Simulation summary

r2SCAN run on Zn₂InAsN₄ (space group I4̄2m) finished: shear modulus μ = 81 GPa, Young's modulus = 209 GPa
r2SCAN run on Dy₂MoO₅ (space group P4/m) finished: shear modulus μ = 69 GPa, Young's modulus = 182 GPa
r2SCAN run on Cu₁₆Be₃Al₂ (space group Fm3̄m) finished: shear modulus μ = 44 GPa, Young's modulus = 121 GPa
r2SCAN run on alpha-CaAlF₅ finished: shear modulus μ = 40 GPa, Young's modulus = 105 GPa
r2SCAN run on Pt13Cu19 (space group Fm-3m) finished: shear modulus μ = 47 GPa, Young's modulus = 132 GPa
r2SCAN run on Cr₄TcMn₅H₁₀ (space group P4/m) finished: shear modulus μ = 79 GPa, Young's modulus = 191 GPa
PBEsol run on NaCo2Se2 (space group I4/mmm) finished: shear modulus μ = 15 GPa, Young's modulus = 41 GPa
r2SCAN run on YMn₃O₅ (space group R3m) finished: shear modulus μ = 45 GPa, Young's modulus = 123 GPa
r2SCAN+rVV10 run on SrLuCuTe₃ (space group Cmcm) finished: shear modulus μ = 18 GPa, Young's modulus = 47 GPa
r2SCAN run on VCr3Al2 (space group P-3m1) finished: shear modulus μ = 104 GPa, Young's modulus = 243 GPa
r2SCAN run on Ce3Pr (space group Pm-3m) finished: shear modulus μ = 16 GPa, Young's modulus = 35 GPa
r2SCAN run on Mn₂Hf₃MoN₃ (space group P4/mmm) finished: shear modulus μ = 122 GPa, Young's modulus = 308 GPa